Computed values

Formula & Case & Method & Remark & Base-10 logarithm of the first-order rate constant in s⁻¹ from the initial state at 100 °C & Base-10 logarithm of the first-order rate constant in s⁻¹ from the initial state at 200 °C & Base-10 logarithm of the first-order rate constant in s⁻¹ from the initial state at 300 °C & Base-10 logarithm of the first-order rate constant in s⁻¹ from the initial state at 400 °C \\
\hline
amorphous SiO2 with 4.1 OH per nm² & reaction O-H* + O-Y(MeCp)2* → (O)2Y(MeCp)* + MeCpH (later ligand exchange; following O-H* + Y(MeCp)3 → O-Y(MeCp)2* + MeCpH; the grafted Y is bonded to one O and one OH of the surface), 1.45 nm² cell & transition-state theory on r2SCAN+rVV10 & this method missed its lab check on barriers; one patch of a glass that a learned potential made; the products lie above the transition state & 3.9 & 5.7 & 6.8 & 7.6 \\